Relaxed structures from a DFT study of one impact of a neutral 50 eV Ar atom on fluorinated monoclinic HfO2(-111), with 18.3 F per nm²; incident along the normal, aimed at a point 0.1 Å from the middle of the widest gap between the top atoms, on a line that passes 1.73 Å from F 1.0 Å above the top and 1.85 Å from F 0.3 Å above the top

They can include metastable forms, forms that only their symmetry keeps from distorting, and reference structures, such as a clean host or a free molecule. Many lattices were held, and may come from another functional. Learned potentials proposed many of the starting structures, and made any amorphous part.

A slab after an impact (48 F, 36 Hf and 48 O atoms), relaxed in r2SCAN with the first 45 atoms held:
132
Lattice="11.8704 0 0 -4.9449 11.0328 0 0 0 24.8" pbc="T T F"
F 9.338 1.95 2.002
F 3.736 5.632 2
F -1.868 9.308 2
F 6.496 1.331 2.55
F 0.893 5.012 2.549
F 7.156 8.689 2.55
F 2.478 2.905 2.79
F 8.741 6.584 2.793
F 3.136 10.257 2.793
F -0.059 2.375 2.91
F 6.208 6.051 2.912
F 0.603 9.726 2.913
F 7.902 3.656 3.112
F 2.297 7.333 3.113
F -3.308 11.009 3.113
F 10.588 0.273 3.436
F 4.982 3.952 3.436
F -0.624 7.63 3.437
O 4.238 0.622 3.831
Hf 9.644 2.478 3.787
O -1.368 4.301 3.831
Hf 4.039 6.155 3.787
O 4.898 7.978 3.832
Hf -1.566 9.832 3.787
Hf 6.326 0.195 4.047
Hf 0.721 3.875 4.045
Hf 6.986 7.552 4.046
Hf 3.796 2.488 4.232
Hf -1.809 6.166 4.234
Hf 4.457 9.844 4.234
F 8.348 0.873 4.5
F 2.743 4.551 4.499
F -2.862 8.229 4.502
Hf 0.484 0.349 4.714
Hf 6.749 4.027 4.713
Hf 1.144 7.705 4.713
F 1.806 2.053 4.871
O 5.873 2.157 4.941
F 8.072 5.729 4.874
O 0.267 5.835 4.941
F 2.467 9.407 4.875
O 6.533 9.512 4.942
O -0.677 2.062 5.205
O 5.588 5.74 5.205
O -0.017 9.419 5.206
O 2.891 6.893 5.448
O -2.734 10.549 5.445
O 8.536 3.265 5.452
O 3.817 2.898 6.195
O -1.787 6.579 6.178
O 4.444 10.255 6.167
O 7.22 7.484 6.428
O 6.637 0.199 6.485
O 1.014 3.811 6.54
O 0.215 0.295 6.764
O 6.489 3.94 6.811
O 0.915 7.676 6.827
Hf 6.168 9.296 7.038
O 4.129 0.407 7.072
Hf -0.091 5.663 7.133
Hf 5.465 1.961 7.199
Hf 5.968 5.981 7.311
O 4.851 7.779 7.279
Hf -0.268 2.255 7.361
O -1.32 4.077 7.449
Hf 0.367 9.712 7.368
Hf -2.724 10.846 7.414
O 9.619 1.697 7.483
Hf 8.571 3.532 7.463
O 4.02 5.362 7.531
Hf 2.93 7.147 7.497
Hf 8.356 0.127 7.702
Hf -2.872 7.5 7.701
O -1.541 9.112 7.707
Hf 2.791 3.754 7.752
O 8.043 5.547 7.992
O -3.932 9.273 8.03
O 1.772 1.775 8.188
O 2.426 9.244 8.178
O 7.336 2.043 8.332
O 1.645 5.593 8.32
O -1.037 6.638 8.62
O 5.239 10.288 8.569
O 4.516 2.923 8.704
F 5.682 0.296 8.888
O 6.069 6.423 9.379
O -0.435 1.81 9.463
O 3.301 7.242 9.589
O 8.874 3.74 9.671
O 0.223 9.193 9.739
O 2.314 3.652 9.845
O -3.116 7.337 9.786
O 8.208 0.121 9.879
Hf 7.811 5.576 10.105
F -4.198 10.81 10.101
F 6.372 3.831 10.198
Hf 2.394 9.012 10.23
Hf 10.399 0.187 10.298
O 3.401 1.128 10.274
Hf 1.509 1.846 10.434
Hf 7.745 2.149 10.409
F -0.147 4.7 10.44
F 0.914 7.174 10.438
Hf -1.156 7.662 10.389
Hf 2.097 5.564 10.581
F 4.46 9.197 10.838
Hf 4.34 3.191 10.856
F 5.879 1.494 11.044
O 4.054 5.215 11.029
F 6.798 8.453 11.037
Hf -0.386 10.754 11.006
Hf 4.982 7.056 11.121
O -2.015 9.454 11.053
O 9.526 1.722 11.27
F -2.388 5.594 11.402
Hf -1.581 3.649 11.526
F 1.558 10.074 11.745
F 0.148 2.557 11.828
F 6.71 5.952 11.763
F 2.868 7.623 11.817
F 2.72 2.754 12.014
F 8.1 3.51 11.98
Hf -3.783 9.652 12.004
F 6.206 10.649 12.126
F 1.63 0.542 12.218
F -0.811 7.341 12.233
F 1.533 5.231 12.349
F 5.238 3.289 12.535
F 5.181 7.544 12.948
F -0.649 11.007 12.86
F -1.488 3.957 13.363
F -3.586 8.891 13.693
